- rutile tin dioxide (P4<sub>2</sub>/mnm), substitutional aluminum impurity at the tin site, spin magnetic moments of 1 and 0 μB in charge states 0 and -1, respectively: HSE (remark: the carrier changes its orbital on the way; such barriers missed their lab check, and real ones can be far lower) classical activation energy for electron capture at charge 0, from the CC diagram 0.13 eV
- B1 magnesium oxide, substitutional lithium impurity at the magnesium site paired with a substitutional nitrogen impurity at the oxygen site, charge -1, spin 1/2, about C4v symmetry, nucleus: O with 6 Mg at 2.09 to 2.15 Å, 2.97 Å from the atom with the most spin, mean of 4 alike: PBEsol on HSE06 geometries ¹⁷O hyperfine coupling (A<sub>xx</sub> + A<sub>yy</sub> + A<sub>zz</sub>)/3 -3.36 MHz, ¹⁷O anisotropic HFCC A<sub>aniso</sub> (A∥ = A<sub>iso</sub> + 2A_aniso) -3.91 MHz, C<sub>Q</sub>(¹⁷O) -0.13 MHz, site spin magnetisation (Voronoi-cell integration) 0.022 electrons
- low-cristobalite SiO<sub>2</sub> (101) facet terminated by single silanols at 4.9/nm², F atom (in F4W; bonded to W; accepting an H bond from O; one of 2 alike) of the adsorbed product of the step O-H* + O-WF5* → (O)2WF4* + HF (earlier: WF6 binds at O-H and loses F as HF), 0.61 nm⁻² coverage: PBEsol ΔSCF on r²SCAN+rVV10 geometries (remark: not checked against measurements; the product may have lower forms; less sure, as electrons probably drifted into a level that the hole pulls down) F 1s binding energy shift relative to F bonded to W in gas-phase WF<sub>6</sub> -1.52 eV
- hydroxylated α-Al2O3(0001), with 15.3 bridging OH per nm², reaction O-H* + O-SiH2Cl* → (O)2SiH2* + HCl (later ligand exchange; following O-H* + SiH2Cl2 → O-SiH2Cl* + HCl; the grafted Si is bonded to one O of the surface), 1.37 nm² cell: ωB97M-V//r²SCAN+rVV10 (remark: not checked against measurements) ΔE<sub>rxn</sub> (separated products, best site found) 0.71 eV
- clean CoSi<sub>2</sub>(111) surface with Si–Co–Si trilayer termination, surface Co atom (bonded to 7 Si, and to Mo of the adsorbate; 0.7 Å below the adsorbate-free surface's top heavy atom) beside intact adsorbed MoCl5, 0.91 nm⁻² coverage: PBEsol ΔSCF on r²SCAN+rVV10 geometries (remark: its lab check passed, but had no case like this; at best metastable, as a reacted form is lower) Co 2p3/2 chemical shift referenced to the substrate's own Co 2p3/2 line 0.02 eV
- bimolecular gas-phase exchange SiH<sub>2</sub>ClCH<sub>3</sub> + SiH<sub>4</sub> → SiH<sub>3</sub>Cl + SiH<sub>3</sub>CH<sub>3</sub>: transition-state theory with Eckart tunneling on ωB97M-V//ωB97X-D3(BJ) (remark: not checked against measurements) log10 of the per-collision reaction probability at 100 °C in the high-pressure limit -42.7, log10 of the per-collision reaction probability at 200 °C in the high-pressure limit -34.7, log10 of the per-collision reaction probability at 300 °C in the high-pressure limit -29.4, log10 of the per-collision reaction probability at 400 °C in the high-pressure limit -25.7
- AlN(0001) with 75% OH and 25% H<sub>2</sub>O on the top-layer Al sites, surface O atom (bonded to 2 H and Al; donating an H bond to Br, donating an H bond to O; level with the adsorbate-free surface's top heavy atom) beside reacted HBr (split into Br (with no bond to the surface) and H (on O)), 1.00 nm⁻² coverage: HSE06 ΔSCF on r²SCAN+rVV10 geometries (remark: its lab check passed, but had no case like this; the slab has an unscreened polarization field; the surface is metastable, as it has a lower form; the slab's own field lowers the top's lines by roughly 0.55 eV against the substrate's; other products may be lower) BE(O 1s) relative to E<sub>vac</sub> of the surface prior to adsorption (single-line experimental calibration) 537.56 eV
- silicon vacancy close to the Si(111)/Si<sub>3</sub>N<sub>4</sub> interface, 3.7 Å into Si from interface 1, 4-fold Si-coordinated site: HISS (remark: one site in one model; the defect moves or rebonds away from this site; the same calculation in HSE06 missed its lab check) thermodynamic charge-state transition energy (0/-1) from the top of the silicon valence band 1.09 eV
- bare anatase TiO2(101), Si atom (bonded to 3 Cl and Si; one of 2 alike) of intact adsorbed Si2Cl6, coverage 0.86 per nm²: r²SCAN+rVV10 (remark: at best metastable, as a reacted form is lower) distance from Si to its nearest bonded Cl neighbour 2.03 Å, length of the longest silicon–chlorine bond 2.06 Å, Si–Si bond length 2.37 Å, vertical distance above the highest heavy atom of the adsorbate-free surface 3.1 Å
- gaseous ZnF(OH), name: fluoro(hydroxo)zinc: G0W0@ωB97X-D3(BJ)//ωB97X-D3(BJ) (remark: not checked against measurements) E<sub>B</sub> of occupied level 8 (numbered from the HOMO, degenerate levels grouped) 30.5 eV, E<sub>B</sub> of occupied level 9 (numbered from the HOMO, degenerate levels grouped) 35.0 eV
- AlFI<sub>3</sub>* → AlFI<sub>2</sub>* + I* on the Al-terminated D0₂₃ ZrAl<sub>3</sub>(110) surface: r²SCAN+rVV10//rev-vdW-DF2 (remark: the same calculation in rev-vdW-DF2 missed its lab check) E<sub>TS</sub> − E<sub>IS</sub>, with the adsorbed reactant as initial state 0.42 eV
- a bilayer of HfSSe (S-Hf-Se from the bottom) on SnS2 in AbC AbC stacking, sites lettered from the bottom, anions in capitals, strained to a common lattice: rev-vdW-DF2 with spin-orbit coupling (remark: not checked against measurements) VBM at Γ relative to the vacuum level above -5.780 eV, layer-projected weight of the valence band maximum (VBM) on layer 1 from the bottom 0.00 %, layer-projected weight of the valence band maximum (VBM) on layer 2 from the bottom 100 %, conduction band edge at M with respect to the vacuum level above the slab -5.439 eV, layer-resolved CBM weight (layer 1, numbered bottom to top) 65 %, layer-resolved CBM weight (layer 2, numbered bottom to top) 35 %